{"compound": "Cd3ZnS4", "space_group": "Pm", "method": "B3LYP", "calculated max. energy gap near E_F [eV]": 2.410, "calculated HOMO-LUMO energy gap ΔE_HL [eV]": 2.410}